Computed values

* BiLaPbO₆(11-22) (space group P312): band alignment in G0W0 (on r2SCAN's bands) ionization energy (G0W0) 7.81 eV, EA (G0W0, most stable surface) 4.48 eV